1. CaLaCuSe2S (Cmcm), holes: HSE06 + spin-orbit coupling Seebeck coefficient at 300 K (doping 1e+18 per cm³) 488 μV/K, Seebeck coefficient at 300 K (doping 1e+19 per cm³) 296 μV/K, Seebeck coefficient at 300 K (doping 1e+20 per cm³) 144 μV/K, Seebeck coefficient at 300 K (doping 1e+21 per cm³) 62 μV/K